Simulation summary

We ran CHGNet 0.3.0 (machine-learned potential) on HfZrMo4 in F-43m (-3% uniaxial strain along [001], other dimensions held) and found that its E<sub>strain</sub> is 11.01 meV per atom and its tension-positive uniaxial stress is -7.080 GPa. We ran DFT-PBE on MoRu2Co in P-6m2 and found that its total magnetic moment per atom is 0.37 μB per atom. When SnInAg<sub>2</sub> in P-6m2, #187 (under uniaxial strain of -0.75% in the [0001] direction) is calculated with DFT-PBE, the volume per atom is 22.2 Å³/atom. When NbLuSr<sub>2</sub>O<sub>6</sub> in P4/mmm, #123 is calculated with DFT (LDA) (remark: doubtful: the gap is so narrow that the bands may be inverted), the hole effective mass (harmonic mean over directions) is 0.633 m_0. Experiment gives WO3 (phase not stated) a Debye temperature of 380 K (1 to 55 K, calorimetric, heat capacity). When alpha-tungsten trioxide in P4/nmm, #129 is calculated with DFT-r2SCAN, the isotropic shear modulus μ (Hill approximation) is 98.77 GPa, the Young's modulus (Voigt–Reuss–Hill average) is 248.3 GPa, the ν (Hill average) is 0.257, the polycrystalline longitudinal sound velocity is 6.618 km/s, the isotropic aggregate V<sub>S</sub> is 3.784 km/s and the Debye temperature from elastic constants is 520.0 K. We ran DFT-PBEsol on NbZrPbBaO<sub>6</sub> in P4<sub>2</sub>/mmc, #131 and found that its volume per atom is 13.9 Å³/atom. When NaRbH<sub>2</sub>O<sub>2</sub> in Pm, #6 is calculated with DFT-PBEsol, the CBM effective mass is 0.49 m_0. When Ga<sub>2</sub>AlInAs<sub>4</sub> in Cm, #8 is calculated with PBE0@PBE, the calculated band gap is 1.41 eV. When Ni3MnGeO7 in P63 is calculated with DFT-r2SCAN, the maximum site-projected spin moment is 2.890 μB. When AlBNP in P3m1, #156 (+2% biaxial strain in (0001), no Poisson relaxation) is calculated with DFT-PBE, the E<sub>strain</sub> is 11.92 meV per atom and the average in-plane stress (σ<sub>xx</sub> + σ<sub>yy</sub>)/2 (tensile > 0) is 7.999 GPa. We ran DFT-HSE06 on PbZrBa<sub>2</sub>O<sub>6</sub> in P4/mmm, #123 and found that its calculated band gap is 1.64 eV. We ran DFT-r2SCAN on SnHf<sub>2</sub>Ba<sub>3</sub>O<sub>9</sub> in P4/mmm, #123 and found that its CBM effective mass is 0.46 m_0. When Pb<sub>4</sub>Co<sub>6</sub>Li in R-3m, #166 is calculated with DFT-PBE, the a is 5.566 Å and the c lattice constant is 20.66 Å. When Cd<sub>3</sub>S<sub>2</sub>Te in P3m1, #156 (-3% biaxial strain in (0001), no Poisson relaxation) is calculated with DFT-PBEsol, the calculated band gap is 0.00 eV. We ran LDA (VWN) on CuSnPF in P4/mmm, #123 and found that its density of states within about 0.2 eV of the Fermi energy is 0.156 states/eV per atom and its ⟨v<sub>F</sub>⟩ is 11.62 10⁵ m/s. When CaCO3 in Pnma (+2.4% biaxial strain in the (001) plane) is calculated with SCAN (remark: doubtful), the hole effective mass (harmonic mean over directions) is 2.806 m_0.